Calculated properties

Formula & Space group & System & Functional & Computed direct gap E$_{g}$,dir [eV] & experiment \\
\hline
rock-salt PbSe & Fm-3m & +1% biaxial strain in the (111) plane & PW91 & 0.285 & unstrained PbSe (rocksalt, Fm-3m): smallest direct gap = 0.29 eV (300 K, direct) \\